Compound & Case & Method & Remark & Result \\
\hline
RuCpEt(CO)2 adsorbed on Si0.5Ge0.5(100)-(2×1), with one H on each dimer atom & 0.82 intact molecules per nm² & r2SCAN+rVV10 & one random arrangement of the alloy & closest nonbonded contact between adsorbate Ru and surface H 3.17 Å \\
RuCp2 adsorbed on Si(100)-(2×1), with one OH and one H on each dimer, and every OH on the same side of the row & coverage 0.85 per nm², intact & r2SCAN+rVV10 & - & closest nonbonded contact between adsorbate Ru and surface H 2.56 Å; largest adsorption-induced change in Ru-C bond length 0.022 Å \\
(2,4-dimethylpentadienyl)(ethylcyclopentadienyl)ruthenium adsorbed on β-Si3N4(0001) with 6.0 NH2 and 6.0 NH per nm² & 0.67 intact molecules per nm² & r2SCAN+rVV10 & - & closest nonbonded contact between adsorbate Ru and surface H 2.88 Å; largest adsorption-induced change in Ru-C bond length -0.038 Å; maximum change in C–C bond length upon adsorption -0.015 Å \\
RuCp2 adsorbed on Ge(100)-(2×1), with one H on each dimer atom & 0.78 intact molecules per nm² & r2SCAN+rVV10 & - & closest nonbonded contact between adsorbate Ru and surface H 3.19 Å \\